We ran transition-state theory on ωB97M-V//r2SCAN+rVV10 on the reaction Ru(tmm)(CO)3 → Ru(tmm)(CO)2* + CO (Ru(tmm)(CO)3 = tricarbonyl(trimethylenemethane)ruthenium) at a full inhibitor layer of butanethiol (bound by BuSH + F* → C4H9S* + HF; 4.2 per nm²), less one molecule per cell, on amorphous HfO2 with 6.7 F per nm² (1.19 nm² cell, gas at 10 Pa) (remark: not checked against measurements; one patch of a glass that a learned potential made; the slab has a lower form; with estimated vibrations) and found that its Arrhenius activation energy for reaction from the adsorbed state (250 °C) is 1.73 eV, its log10 k_fwd (k_fwd in s⁻¹, adsorbed reactant) at 250 °C is -4.0, its log10 of the reverse rate constant in s⁻¹ at 250 °C is 10.1 and its log10 γ (γ = reaction probability per collision) at 250 °C is -14.4. We ran transition-state theory on optB88-vdW//r2SCAN+rVV10 on the reaction [C4H10O3P]* + Mo(CO)6 → [C4H10O3P]Mo(CO)5* + CO at a full inhibitor layer of butylphosphonic acid (bound by BuPO3H2 → PC4H10O3* + ½ H2; 5.6 per nm²) on bare TiN(100) surface (1.78 nm² cell, gas at 10 Pa) (remark: not checked against measurements; from a constrained structure, not a true saddle; with estimated vibrations) and found that its Arrhenius activation energy for reaction from the adsorbed state (250 °C) is 7.47 eV, its log10 k_fwd (k_fwd in s⁻¹, adsorbed reactant) at 250 °C is -61.4 and its log10 γ (γ = reaction probability per collision) at 250 °C is -74.8. When the reaction [C3H7O]* + Hf(NMe2)4 → NMe2* + [C3H7O]Hf(NMe2)3 (Hf(NMe2)4 = tetrakis(dimethylamido)hafnium) at a full inhibitor layer of isopropanol (bound by iPrOH → C3H7O* + ½ H2; 3.4 per nm²) on bare copper(111) (1.48 nm² cell, gas at 10 Pa) is calculated with transition-state theory on optB88-vdW//r2SCAN+rVV10 (remark: not checked against measurements; from a constrained structure, not a true saddle; with estimated vibrations), the Arrhenius activation energy for reaction from the adsorbed state (250 °C) is 0.80 eV, the log10 k_fwd (k_fwd in s⁻¹, adsorbed reactant) at 250 °C is 2.2, the log10 of the reverse rate constant in s⁻¹ at 250 °C is 3.6 and the log10 γ (γ = reaction probability per collision) at 250 °C is -10.0. When the reaction Ru(tmm)(CO)3 → Ru(tmm)(CO)2* + CO (Ru(tmm)(CO)3 = tricarbonyl(trimethylenemethane)ruthenium) at a full inhibitor layer of (tert-butyl)(dimethylamino)dimethylsilane (bound by SiMe2(tBu)(NMe2) + H* → SiC6H15* + C2H7N; 0.7 per nm²) on methylated amorphous SiO2 (a model of SiOCH), with 2.8 Si-CH3 and 1.4 OH per nm² (1.45 nm² cell, gas at 10 Pa) is calculated with transition-state theory on HSE06-D3(BJ)//r2SCAN+rVV10 (remark: not checked against measurements; a spectator ligand has slipped on or left its metal; from a constrained structure, not a true saddle; one patch of a glass that a learned potential made; the constraint may raise the top; the slab may have a lower form; the true top may be higher; with estimated vibrations), the Arrhenius activation energy for reaction from the adsorbed state (250 °C) is 2.39 eV, the log10 k_fwd (k_fwd in s⁻¹, adsorbed reactant) at 250 °C is -9.9 and the log10 γ (γ = reaction probability per collision) at 250 °C is -22.4. When the reaction Si(OH)(OtBu)3 → C12H27O4Si* + H* (by O-H scission; Si(OH)(OtBu)3 = tris(tert-butoxy)(hydroxy)silane) at a full inhibitor layer of butanethiol (bound by BuSH → C4H9S* + ½ H2; 5.7 per nm²), less one molecule per cell, on bare ruthenium(0001) (1.57 nm² cell, gas at 10 Pa) is calculated with transition-state theory on optB88-vdW//r2SCAN+rVV10 (remark: not checked against measurements; a structure isn't fully relaxed; a surface atom is drawn up, over an unknown barrier; from a constrained structure, not a true saddle; the inhibitors move aside, over an unknown barrier; with estimated vibrations), the Arrhenius activation energy for reaction from the adsorbed state (250 °C) is 5.84 eV, the log10 k_fwd (k_fwd in s⁻¹, adsorbed reactant) at 250 °C is -42.8 and the log10 γ (γ = reaction probability per collision) at 250 °C is -53.5. When the reaction Mo(CO)6 → Mo(CO)5* + CO* on adsorbate-free (010) face of NiSi (Miller indices referred to the Pnma cell with b shortest) (1.13 nm² cell, gas at 10 Pa) is calculated with transition-state theory on r2SCAN+rVV10 (remark: this method missed its lab check on sticking probabilities; a lower path may exist; the slab has a lower form), the Arrhenius activation energy for reaction from the adsorbed state (250 °C) is 1.23 eV, the log10 of the pre-exponential factor for the reaction from the adsorbed state in s⁻¹ at 250 °C is 14.9, the log10 k_fwd (k_fwd in s⁻¹, adsorbed reactant) at 250 °C is 3.0, the log10 of the reverse rate constant in s⁻¹ at 250 °C is -4.5 and the log10(forward TOF / s⁻¹) at 250 °C, without the back reaction is 1.7. We ran transition-state theory on r2SCAN+rVV10 on the reaction MoO2Cl2 → MoO2Cl* + Cl* at a full inhibitor layer of pyridine (bound by pyridine → C5H4N* + ½ H2; 4.2 per nm²) on bare platinum(111) (1.67 nm² cell, gas at 10 Pa) (remark: not checked against measurements; from a constrained structure, not a true saddle; the adsorbed precursor is ionized, so this holds only at about one per cell; the inhibitors move aside, over an unknown barrier; the top may be a constrained point on the way into the layer; with estimated vibrations) and found that its Arrhenius activation energy for reaction from the adsorbed state (400 °C) is 0.49 eV, its log10 of the pre-exponential factor for the reaction from the adsorbed state in s⁻¹ at 400 °C is 12.6, its log10 k_fwd (k_fwd in s⁻¹, adsorbed reactant) at 400 °C is 9.0 and its log10(forward TOF / s⁻¹) at 400 °C, without the back reaction is 2.9. We ran transition-state theory on rev-vdW-DF2//r2SCAN+rVV10 on the reaction Ru(dmbd)(CO)3 → Ru(dmbd)(CO)2* + CO (Ru(dmbd)(CO)3 = tricarbonyl(2,3-dimethylbutadiene)ruthenium) on Cl/NH-terminated β-Si3N4(0001) (6.0 Cl nm⁻², 6.0 NH nm⁻²) (1.50 nm² cell, gas at 10 Pa) (remark: this method missed its lab check on sticking probabilities) and found that its Arrhenius activation energy for reaction from the adsorbed state (250 °C) is 1.64 eV, its log10 k_fwd (k_fwd in s⁻¹, adsorbed reactant) at 250 °C is -2.2, its log10 of the reverse rate constant in s⁻¹ at 250 °C is 11.2 and its log10 γ (γ = reaction probability per collision) at 250 °C is -17.1. When the reaction Mo(cht)(CO)2* + H2 → Mo(cht)(CO)2(H2) (which leaves the surface) on non-crystalline Ta2O5 (OH coverage 4.7 nm⁻²) carrying the Mo(cht)(CO)2* fragment of Mo(cht)(CO)3 → Mo(cht)(CO)2* + CO (1.27 nm² cell, gas at 10 Pa) is calculated with transition-state theory on optB88-vdW//r2SCAN+rVV10 (remark: not checked against measurements; one patch of a glass that a learned potential made; the slab has a lower form), the Arrhenius activation energy for reaction from the adsorbed state (250 °C) is 0.80 eV, the log10 k_fwd (k_fwd in s⁻¹, adsorbed reactant) at 250 °C is 5.0, the log10 of the reverse rate constant in s⁻¹ at 250 °C is 10.3, the Arrhenius activation energy for desorption of the gaseous product at 250 °C is 1.15 eV, the lg(k_des/s⁻¹) for gaseous product desorption, T = 250 °C is 7.7 and the log10 γ (γ = reaction probability per collision) at 250 °C is -11.3. We ran transition-state theory on r2SCAN+rVV10 on the reaction AlMe2(OiPr) → AlMe(OiPr)* + Me* (AlMe2(OiPr) = isopropoxodimethylaluminium) at a full inhibitor layer of butanethiol (bound by BuSH → C4H9S* + ½ H2; 6.1 per nm²), less one molecule per cell, on bare tungsten(110) (1.48 nm² cell, gas at 10 Pa) (remark: not checked against measurements; from a constrained structure, not a true saddle; the inhibitors move aside, over an unknown barrier; the reference layer relaxed to a lower form; the top may be a constrained point on the way into the layer; with estimated vibrations) and found that its Arrhenius activation energy for reaction from the adsorbed state (250 °C) is 0.73 eV, its log10 of the pre-exponential factor for the reaction from the adsorbed state in s⁻¹ at 250 °C is 12.1, its log10 k_fwd (k_fwd in s⁻¹, adsorbed reactant) at 250 °C is 5.0, its log10 of the reverse rate constant in s⁻¹ at 250 °C is 2.1 and its log10(forward TOF / s⁻¹) at 250 °C, without the back reaction is -3.8. When the reaction SiMe3(NMe2) → C5H14NSi* + H* (by C-H scission; SiMe3(NMe2) = (dimethylamino)trimethylsilane) on bare tantalum(110) (1.23 nm² cell, gas at 10 Pa) is calculated with transition-state theory on r2SCAN+rVV10 (remark: this method missed its lab check on sticking probabilities), the Arrhenius activation energy for reaction from the adsorbed state (250 °C) is 0.21 eV, the log10 of the pre-exponential factor for the reaction from the adsorbed state in s⁻¹ at 250 °C is 11.5, the log10 k_fwd (k_fwd in s⁻¹, adsorbed reactant) at 250 °C is 9.5, the log10 of the reverse rate constant in s⁻¹ at 250 °C is -6.9 and the log10 γ (γ = reaction probability per collision) at 250 °C is 0.0. When the reaction O-H* + HfCl4 → O-HfCl3* + HCl at a full inhibitor layer of pyridine (bound by pyridine → C5H4N* + H*; 2.0 per nm²) on amorphous MoO3 with 4.1 OH per nm² (a model of molybdenum's native oxide) (1.46 nm² cell, gas at 10 Pa) is calculated with transition-state theory on rev-vdW-DF2//r2SCAN+rVV10 (remark: not checked against measurements; from a constrained structure, not a true saddle; its electronic state is in doubt; one patch of a glass that a learned potential made; with estimated vibrations), the Arrhenius activation energy for reaction from the adsorbed state (250 °C) is 0.76 eV and the log10 k_fwd (k_fwd in s⁻¹, adsorbed reactant) at 250 °C is 5.8. We ran transition-state theory on r2SCAN+rVV10 on the reaction [C6H6N]* + HfCl4 → Cl* + [C6H6N]HfCl3* at a full inhibitor layer of aniline (bound by aniline → C6H6N* + ½ H2; 3.9 per nm²) on Mo(110) surface covered by half a monolayer of oxygen on triply coordinated sites in a (2×1) pattern (1.82 nm² cell, gas at 10 Pa) (remark: not checked against measurements; from a constrained structure, not a true saddle; the top may be a constrained point on the way into the layer; with estimated vibrations) and found that its Arrhenius activation energy for reaction from the adsorbed state (250 °C) is 1.39 eV, its log10 of the pre-exponential factor for the reaction from the adsorbed state in s⁻¹ at 250 °C is 13.5, its log10 k_fwd (k_fwd in s⁻¹, adsorbed reactant) at 250 °C is 0.1, its log10 of the reverse rate constant in s⁻¹ at 250 °C is -3.9 and its log10 γ (γ = reaction probability per collision) at 250 °C is -12.6.